| Formula | Case | Functional | Remark | Mean nearest-neighbor distance of Ca [Å] | Shortest nearest-neighbor distance of Ca [Å] | Longest nearest-neighbor distance of Ca [Å] | Displacement of Ca from the lattice site [Å] | Mean nearest-neighbor distance of the replaced atom in the undoped host [Å] |
|---|---|---|---|---|---|---|---|---|
| InGaZnO$_{4}$ (R3m) doped with calcium to 7.7×10²⁰ atoms/cm³ (6.25% of the zinc sites) | crystal with Ga and Zn in separate layers, periodic array of neutral dopants, at the undoped r2SCAN lattice, site symmetry 3m | r2SCAN | not checked against measurements | 2.193 | 2.167 | 2.202 | 0.03 | 1.987 |